Computed values

With DFT-r2SCAN, we obtain for Rb1 S2 Sm1 (#166) a shear modulus of 27 GPa and a Young's modulus of 68 GPa.
Calculations on As1 In1 Te1 Zn1 (#160) with HSE06+D3 yield a formation energy of -0.39 eV per atom.
With DFT-HSE06, we obtain for Ba1 Co1 N2 Sr1 (#12) (temperature: 300) (remark: without scattering by spins, k-mesh untested) a lattice thermal conductivity in its best direction at 300 K by the Boltzmann equation in HSE06 of 4.08 W/(m K), a mean lattice thermal conductivity with one isotope of each element at 300 K by the Boltzmann equation in HSE06 of 3.38 W/(m K), a lattice thermal conductivity along a at 300 K by the Boltzmann equation in HSE06 of 2.63 W/(m K), a lattice thermal conductivity along b at 300 K by the Boltzmann equation in HSE06 of 3.50 W/(m K) and a lattice thermal conductivity along c at 300 K by the Boltzmann equation in HSE06 of 3.12 W/(m K).
With DFT-r2SCAN, we obtain for La2 O5 Ti1 (#62) a lattice thermal conductivity along a at 300 K by the Boltzmann equation in r2SCAN of 2.06 W/(m K), a lattice thermal conductivity along b at 300 K by the Boltzmann equation in r2SCAN of 4.37 W/(m K), a lattice thermal conductivity along c at 300 K by the Boltzmann equation in r2SCAN of 1.96 W/(m K), a free path beyond which half of the heat is carried at 300 K by the Boltzmann equation in r2SCAN of 15.1 nm, a mean lattice thermal conductivity with one isotope of each element at 300 K by the Boltzmann equation in r2SCAN of 2.80 W/(m K) and a share of the heat-carrying phonons' scattering that is by four-phonon collisions at 300 K by the Boltzmann equation in r2SCAN of 13.6 %.
Calculations on Nb3Al2N (P4132) with DFT-r2SCAN yield a formation energy of -0.80 eV per atom.
With Boltzmann equation in r2SCAN, we obtain for Ho2MgTiO6 (P21/c) a share of the lattice thermal conductivity that is tunnelling between modes at 300 K by the Boltzmann equation in r2SCAN of 9.88 %, a ratio of the best direction's lattice thermal conductivity to the worst's at 300 K by the Boltzmann equation in r2SCAN of 1.09, a lattice thermal conductivity in r2SCAN at 300 K in the worst direction of 4.82 W/(m K), a mean width of the phonons, as a share of their frequency, at 300 K by the Boltzmann equation in r2SCAN of 2.52 % and a mean lattice thermal conductivity at 300 K by the Boltzmann equation in r2SCAN of 5.01 W/(m K).
With AMSET without the carriers' screening of phonons (r2SCAN's bands fitted to HSE06's, with spin-orbit coupling), we obtain for Cu2 Mg1 Si1 Te4 (#121) a mobility of electrons at 600 K by AMSET of 86 cm²/(V s), a Seebeck coefficient with 10¹⁹ electrons per cm³ at 600 K by AMSET of -329 μV/K, a mobility of electrons at 600 K by AMSET along the second-best axis of 97 cm²/(V s), a rate at which polar phonons scatter electrons in the pure crystal at 600 K of 39.2 per ps, a share of polar phonons in the pure crystal's scattering of electrons at 600 K of 83 % and a conductivity with 10¹⁹ electrons per cm³ at 600 K by AMSET of 91 S/cm.
With r2SCAN+U+rVV10, we obtain for FeIrBr6 (C2) a bulk modulus of 21 GPa.
With DFT-r2SCAN, we obtain for F2 La2 O1 Se1 (#166) a formation energy of -3.77 eV per atom.
With r2SCAN+rVV10, we obtain for C3 Nb2 Ti1 (#164) a bulk modulus of 299 GPa.
With DFT-r2SCAN, we obtain for Fe4 Ga1 (#87) a calculated band gap of 0.00 eV.
Calculations on K1 La2 Nb1 O6 (#12) with DFT-r2SCAN yield a formation energy of -3.29 eV per atom.
Calculations on α-GeSe (temperature: 300, bands: hse06, carriers: holes, doping: 19) with r2SCAN's bands fitted to HSE06's (with spin-orbit coupling) yield a band gap of the bands used, in HSE06 with spin-orbit coupling of 1.36 eV.
With r2SCAN+rVV10, we obtain for In1 Na1 Te4 Zn2 (101) (#121) an ionization potential of 5.16 eV.
Calculations on Si1 Ti3 (#86) (wavelength: 633, thickness: 10) with DFT-PBEsol yield a least plasma energy over polarisations of 1.20 eV, a ratio of the second-greatest to the greatest of the three principal plasma energies of 0.63, a reflectance at 633 nm of 53 %, a plasmonic quality −ε1/ε2 at 633 nm of 0.00, a lightness L* of 77 and a redness a* of 1.
Calculations on Cs2Th3Te6 (C2/m) with phonons alone in PBEsol, at 300 K yield a mean free path of electrons at 300 K of 1.6 nm.